First-principles data

compound & symmetry & functional & bulk modulus B$_{0}$ [GPa] \\
\hline
YCoTeO6 & P-31c & r2SCAN+U & 171 \\